First-principles data

[r²SCAN hyperfine tensors] NV⁻ in 3C-SiC, 1.1% ¹³C and 3.7% ²⁹Si: mean number of nuclear memory spins per centre = 0.665